Simulation summary

According to HSE, Na at the Mg position neighboring Li at the Mg position in B1 MgO (spin-1/2 center with charge -1, near-Cs symmetry) (remark: HSE06, which gave the structure, may spread the hole too far) has an integrated spin density summed over all Li sites of 0.00 electrons, an integrated spin density summed over all Mg sites of -0.02 electrons, an integrated spin density summed over all Na sites of 0.00 electrons and an integrated spin density summed over all O sites of 1.02 electrons.